Calculated properties

With DFT (r2SCAN), we obtain for La2Ir3PdAl4 in P-4m2 a mean interband ε2 from 800 to 2500 nm of 37.
Calculations on La3Ru4P4 in No. 71 with DFT (r2SCAN) yield a mean interband ε2 from 800 to 2500 nm of 30.